First-principles data

| Crystal | Theory | Shortest interatomic distance across the interface [Å] | Interface dipole potential step ΔV [eV] |
|---|---|---|---|
| Im-3m Nb(110) on Pm-3m BaZrO3(100) | r2SCAN+rVV10 | 2.19 | 2.09 |